Simulation summary

RbBaAg2Te4 [I4mm] by r2SCAN+rVV10 -> perceptual lightness L* 50, CIELAB a* (+ red, − green) 34, b* value 0.00, CIELAB chroma 34
Sr2Ni2Zn [C2/c, no. 15] by r2SCAN meta-GGA -> perceptual lightness L* 78, CIELAB a* (+ red, − green) 2, b* value 5, CIELAB chroma 6